formula; space group; case; functional; remark; A_iso(¹⁸¹Ta) [MHz]
polar orthorhombic HfO₂; No. 29; Mg_Hf-Ta_Hf pair, charge -2, spin 1/2, about C1 symmetry, nucleus: Ta with 7 O at 1.94 to 2.40 Å, part of the defect and with the most spin; HSE06 hybrid DFT; "transition-metal guests' couplings missed their lab check; much of the isotropic part may be the PAW potential's error; the PAW potential made test molecules' isotropic parts too large; the electron may be partly the host's own; the orbital term is left out, and may be large; the isotropic part lacks core polarization; in a test radical the isotropic part was over 25% off the all-electron value"; -435
ZrHfO₄; No. 7; La_Hf-Ta_Hf pair, polar orthorhombic phase, Hf and Zr in alternate (001) planes, charge +1, spin 1/2, about C1 symmetry, nucleus: Ta with 7 O at 1.87 to 2.27 Å, part of the defect, 3.75 Å from the atom with the most spin; PBEsol on HSE06 geometries; "transition-metal guests' couplings missed their lab check; a lower, rearranged state exists; the PAW potential made test molecules' isotropic parts too large; the isotropic part lacks core polarization"; -0.50
m-ZrO₂; -; Ta_Zr-Hᵢ pair, charge -1, spin 1/2, about C1 symmetry, nucleus: Ta with 1 H at 1.81 Å and 7 O at 2.07 to 2.32 Å, part of the defect and with the most spin; PBEsol on HSE06 geometries; "transition-metal guests' couplings missed their lab check; much of the isotropic part may be the PAW potential's error; the PAW potential made test molecules' isotropic parts too large; the orbital term is left out, and may be large; the isotropic part lacks core polarization"; -259